Computed values

scalar-relativistic CCSD(T) run on isolated neutral Br–Sn atom pair, spin treatment: unrestricted, state: lowest found (remark: unlike r2SCAN's) finished: net number of unpaired spins (0.7 Å apart) = 1
LDA on r²SCAN geometries run on cubic GaSb [F-43m], slip by 1/2[1-10] on the (111) plane, shuffle set, free-electron concentration of 2×10²⁰ cm⁻³ (remark: not checked against measurements) finished: unstable stacking fault energy (relaxed only along the normal) = 882 mJ/m²